Simulation summary

rev-vdW-DF2 predicts that the formation of one gas-phase Be2Cl4 molecule from 2 formula units of solid BeCl2 (framework solid, SG I41/acd, 16 f.u. per primitive cell) (remark: this method missed its lab check on differences between like compounds) has a Δ_subE_ZPE of -4.1 kJ mol⁻¹.
rev-vdW-DF2 gives solid Cu(thd)2 (molecular crystal, space group P21/c, 2 formula units per primitive cell) (remark: this method missed its lab check on differences between like compounds) a Δ_subE_ZPE of -2.1 kJ mol⁻¹.
rev-vdW-DF2 predicts that the sublimation Li2(hmds)2(C4H10O)2(s) → Li2(hmds)2(C4H10O)2(g) (C4H10O has SMILES CCOCC) (molecular solid, space group: P-4n2, formula units per primitive cell: 2) (remark: this method missed its lab check on differences between like compounds) has a Δ_subE_ZPE of -1.9 kJ mol⁻¹.